r2SCAN gives the (100) surface of Li3PS4 (space group Pmn21) (ending in Li over S, from the bulk band edges) an ionization energy of 6.3 eV.